Simulation summary

At the DFT (r2SCAN) level, an O atom (bonded to 1 In, 1 Ga and 1 Zn; 2.83 Å from the defect) at interstitial H (charge +1; as a hydroxyl; nearest metals Ga at 2.4 Å, In at 2.6 Å, In at 2.7 Å, In at 2.8 Å and In at 3.1 Å) in a-In–Ga–Zn–O with cation ratio In:Ga:Zn = 2:1:3 (remark: not checked against measurements; a learned potential made the glass; without the cell's charged background, about 0.2 eV higher per unit of positive charge; with the core hole its sign may differ) shows an initial-state O 1s binding-energy shift (relative to its element's mean in the defect-free film) of 0.26 eV and an initial-state O 1s binding-energy shift (relative to the same atom without the defect) of 0.10 eV. According to DFT (r2SCAN), an O vacancy near the interface of Al2O3 on 4H-SiC(0001) (0.8 Å into the amorphous Al2O3 from interface 1, the Si face, (0001), of 4H-SiC against Al2O3, at a site bonded to 1 Al + 1 Si) (remark: one site in one model; a metastable level in HSE06; includes a wider rearrangement of the stack; the same calculation in HSE06 missed its lab check) has a transition level above valence band of 4H-SiC (+1/0) of 0.68 eV. According to r²SCAN ΔSCF on r²SCAN+rVV10 geometries, a Cl atom (bonded to Si of the surface; one of 2 alike) of reacted Cl2 (split into 2 × Cl (on Si)) on (111) face of silicon whose topmost atoms each carry a single hydrogen atom (surface concentration Γ = 0.87 nm⁻²) (remark: other products may be lower) has a core-level Cl 2p3/2 binding energy (from the vacuum level of the adsorbate-free surface, calibrated to one measured line) of 203.60 eV. At the r²SCAN + T-matrix and Boltzmann transport level, an As-for-O substitution (As_O) in monoclinic HfO2 (threefold-coordinated O site, -1 charge state, off-center As, free-carrier scattering neglected, directionally averaged) (remark: this method missed its lab check on dopants that give free carriers; the defect's scattering is probably a little low; the host's anharmonic force constants fit less well than usual) shows a threshold defect concentration (lowering the lattice thermal conductivity at 300 K by 10%) of 2.3e+19 cm⁻³ and a threshold defect concentration (lowering the lattice thermal conductivity at 300 K by 50%) of 3.7e+20 cm⁻³. According to r²SCAN+rVV10, a rearranged form of amorphous Si3N4 with NH2 and NH, after replacing 2.6 NH2 per nm² by Cl (1.16 nm² cell) (remark: one patch of a glass that a learned potential made) has a mean Bader charge before the modification (surface Si bonded to 1 Cl of the added atoms) of 3.19 e, a mean Bader charge after the modification (surface Si bonded to 1 Cl of the added atoms) of 3.14 e, a mean length of the intact back bonds to N before the modification (surface Si bonded to 1 Cl of the added atoms) of 1.768 Å and a mean length of the intact back bonds to N after the modification (surface Si bonded to 1 Cl of the added atoms) of 1.756 Å. According to transition-state theory on PBEsol, a single adatom of Ru on the Rh(111) substrate capped with one pseudomorphic Co layer (remark: not checked against measurements; it's partly embedded in the top layer; functionals disagree on its spin; the added element's arrangement is assumed; the prefactor is assumed, and may be tenfold off) has a rate per path of hopping in the easiest direction (25 °C) of 25000 s⁻¹, a rate per path of hopping in the easiest direction (100 °C) of 1.5e+06 s⁻¹, a rate per path of hopping in the easiest direction (250 °C) of 1.8e+08 s⁻¹ and a rate per path of hopping in the easiest direction (400 °C) of 2.7e+09 s⁻¹. At the DFT (r2SCAN) level, cleavage on the (310) plane of Cu (Fm-3m) (remark: this method missed its lab check; leaves out plastic flow and lattice trapping) shows a Griffith mode-I fracture toughness (lowest over the crack front's directions) of 0.77 MPa m^0.5 and a Griffith mode-I fracture toughness (highest over the crack front's directions) of 0.82 MPa m^0.5. At the LAK on r²SCAN geometries level, a Zn atom (bonded to 4 O; 3.74 Å from the defect) at an O vacancy (charge 0; the missing O was bonded to 2 In and 1 Ga; nearest metals In at 1.0 Å, In at 2.2 Å, Ga at 2.9 Å, Ga at 3.4 Å and Zn at 3.7 Å) in amorphous InGaZnO4 (cooled at 270 K/ps) (remark: such values missed their lab check; a learned potential made the glass; the structure isn't a minimum in HSE06) shows a quadrupole coupling C_Q of ⁶⁷Zn of 16.0 MHz. According to r²SCAN+rVV10, Ti(OiPr)4 adsorbed on a free monolayer of MoS2 (coverage 0.72 per nm², intact) has a deformation energy of the surface of 0.00 eV, a deformation energy of the adsorbate of 0.06 eV, an interaction energy of the deformed adsorbate and surface of -1.03 eV and a nonlocal dispersion term of the adsorption energy of -0.79 eV. At the rev-vdW-DF2//r²SCAN+rVV10 level, the reaction Hf(NMe2)4 → Hf(NMe2)3* + NMe2* (Hf(NMe2)4 = tetrakis(dimethylamido)hafnium) at a full inhibitor layer of (diethylamino)trimethylsilane (bound by SiMe3(NEt2) → SiC7H18N* + ½ H2; 2.0 per nm²) on bare W(110) (1.48 nm² cell) (remark: not checked against measurements; other bonds change too; the inhibitors move aside, over an unknown barrier) shows a reaction energy (from the separated reactants to the adsorbed products) of 1.14 eV. At the r²SCAN with HSE06 band edges level, a Re-for-C substitution (Re_C) in 3C-SiC (using elemental reference phases for the atomic chemical potentials) (remark: not converged with the cell's size; not checked against measurements) shows a formation energy with Fermi level in mid gap of 7.41 eV and a most stable charge with Fermi level in mid gap of 1 e. At the DFT (r2SCAN) level, polar orthorhombic (Pca21) ZrO2 with Ce on 6.25% of the cation sites (clamped to the polar phase's (111) plane at +2% biaxial strain, in its own lowest orientation, one quasi-random Zr30Ce2O64 cell) (remark: not checked against measurements) shows an energy relative to the polar Pca21 film of 0.0 meV per formula unit. According to r²SCAN+rVV10, the reaction O-H* + HfCl4 → O-HfCl3* + HCl on amorphous RuO2 film on Ru(0001) bearing 3.8 OH/nm² (model of the native oxide on Ru) (1.57 nm² supercell) (remark: this method missed its lab check on barriers; a structure isn't fully relaxed; one patch of a glass that a learned potential made) has a transition-state energy (relative to the separated reactants) of -1.35 eV. At the PBE0-D3(BJ)//ωB97X-D3(BJ) level, the gas-phase EI fragmentation pathway MoF3Cl3 + e⁻ → MoF2Cl3 + F⁺ + 2e⁻ (remark: not checked against measurements) shows a thermochemical threshold energy at 0 K of 20.34 eV. At the HSE06 ΔSCF on r²SCAN geometries level, an O atom (neighbours Ga at 1.89 Å (which has 5 O), Zn at 1.97 Å (4 O), In at 2.02 Å (4 O); 3.06 Å from the defect) at an O vacancy holding two H (charge 0; as two H on metals; the missing O was bonded to 2 In, 1 Ga and 1 Zn; nearest metals In at 1.6 Å, Ga at 1.8 Å, Zn at 2.7 Å, In at 3.3 Å and Ga at 3.8 Å) in a-In–Ga–Zn–O with cation ratio In:Ga:Zn = 1:3:2 (remark: not checked against measurements; a learned potential made the glass; the structure isn't a minimum in HSE06; includes a lasting rearrangement of the glass) shows a core-level O 1s binding-energy shift (relative to its element's mean in the defect-free film) of -0.43 eV. At the DD-r²SCAN + one-dimensional multiphonon theory with HSE06 coupling level, antisite N on the Ga sublattice (N_Ga) in gallium nitride GaN (spin state with total moment 1 μB for defect charge +3 and 0 μB for defect charge +2) (remark: the repulsion is overstated; such values missed their lab check badly, and real capture can be far faster) shows a direct multiphonon capture cross-section at 300 K (hole capture at charge +2) of 1e-18 cm². At the PBE0-D3(BJ) on r²SCAN+rVV10 geometries level, the reaction Si-O + H2O → Si-OH + H-O of one molecule with one Si-O bond in La2Si2O7 with an amorphous structure (at one 1.61 Å bond between the attacked Si (bonded to 4 O) and the leaving O (bonded to 1 Si and 2 La, at 115° and 144° to the bond), selected for its low transition state) (remark: a learned potential made the glass; the attacked bond doesn't fully break) shows a theoretical gap of the cell at Γ (in the product) of 6.69 eV. At the HSE06 ΔSCF on r²SCAN+rVV10 geometries level, a C atom (in a molecule with no bond to the surface; bonded to 3 H and C; one of 3 alike) of intact adsorbed tBuCOOH on α-cristobalite SiO2(101) with 4.9 single silanols per nm² (coverage 0.61 per nm²) (remark: not checked against measurements) shows a core-level C 1s binding-energy shift (relative to C bonded to 3 H and C in gaseous tBuCOOH) of -0.10 eV. According to r²SCAN-D4/SMD//B3LYP-D4, the Ge–H bond-breaking reaction of GeH3-H with HF in water (3 extra explicit H2O, [etchant] = 1 M, associative alternative to the lowest pathway found) (remark: this method missed its lab check; ωB97M-V's barriers for Ge and SiGe are far above those from measured etch rates) has a Gibbs energy barrier at 25 °C (largest rise from the reactants or any minimum reached first) of 146.4 kJ/mol. At the scalar-relativistic PBE0 level, the isolated neutral Mn–Xe diatomic system (pair energy minus the sum of the isolated-atom energies, lowest state found) (remark: not checked against measurements) shows an interaction energy (1.3 Å apart) of 51.59 eV, an interaction energy (1.4 Å apart) of 35.29 eV, an interaction energy (1.5 Å apart) of 24.43 eV, an interaction energy (1.6 Å apart) of 17.12 eV, an interaction energy (1.8 Å apart) of 8.689 eV and an interaction energy (2 Å apart) of 4.485 eV. At the HSE06 ΔSCF on r²SCAN+rVV10 geometries level, a C atom (bonded to 2 C and O) of intact adsorbed acetylacetone (enol) on adsorbate-free Ge(100) with buckled Ge-Ge dimers in a p(2×2) arrangement (surface concentration Γ = 0.78 nm⁻²) (remark: not checked against measurements; less sure, as electrons probably drifted into a level that the hole pulls down) shows a core-level C 1s binding-energy shift (relative to C bonded to O and 2 C in gaseous Hacac, 1.25, 1.43 and 1.50 Å from its heavy neighbours) of -2.71 eV. At the HISS level, V_O with added H near the a-Al2O3/a-InGa3Zn2O8 interface (a-InGa3Zn2O8 side of interface 1, d = 4.9 Å) (remark: one site in one model; a lower structure may be missing; the passivant doesn't stay bonded at the defect; includes a wider rearrangement of the stack; its depth differs with its charge; not checked against measurements) shows a binding energy (positive if bound) relative to a free H atom (Fermi level at the VBM of amorphous InGa3Zn2O8) of 6.14 eV and a binding energy (positive if bound) relative to a free H atom (Fermi level at mid-gap of amorphous InGa3Zn2O8) of 4.24 eV. According to r²SCAN+rVV10//rev-vdW-DF2, cyclo[CCHCHCHCHCH]* -> cyclo[CCCHCHCHCH]* + H* on Al-terminated Al3Ti(110) (remark: the same calculation in rev-vdW-DF2 missed its lab check) has an activation barrier from the adsorbed reactant of 0.91 eV. According to r²SCAN+rVV10, antipolar orthorhombic (Pbca) ZrO2 with Mg on 3.12% of the cation sites and compensating vacancies on 1.56% of the O sites (clamped to the polar phase's (111) plane at -1% biaxial strain, in its own lowest orientation, one quasi-random Zr31MgO63 cell) has a mean Bader charge of Mg of 1.77 e, a mean Bader charge of Zr of 2.69 e and a mean Bader charge of O of -1.35 e.